Computed values

1. cinnabar cadmium(II) telluride (space group P3₁21): HSE theoretical smallest direct gap 1.046 eV [experiment: CdTe (cubic, F-43m): band gap = 1.45 eV]
2. Sr2Ag2AsPO8 (space group Amm2), +2% uniaxial strain along [010], other dimensions held: HSE theoretical smallest direct gap 4.180 eV
3. calcium monosulfide (space group P6₃/mmc): DFT-LDA theoretical smallest direct gap 2.594 eV [experiment: CaS (Fm-3m): smallest direct gap = 5.3 eV]
4. ScIn2AlN4 (space group R-3m), +1.2% biaxial strain in the (0001) plane: DD-PBE0 theoretical smallest direct gap 2.621 eV